Simulation summary

[PBEsol] Re diffusion along the symmetric tilt grain boundary of hcp Ru with boundary plane (11-21) and tilt axis [1-100] (remark: the same calculation in r2SCAN missed its lab check): segregation energy, E_seg, with respect to the most stable bulk site in Ru (negative for attraction) = -0.05 eV